Calculated properties

crystal	symmetry	case	method	γ_surf [J m-2]
In2GaAs2Sb	Cm	(010) facet, 4.3 Å thick	r²SCAN	0.42
rutile IrO2	-	(001) facet, 9.5 Å thick	GGA-PBEsol	2.74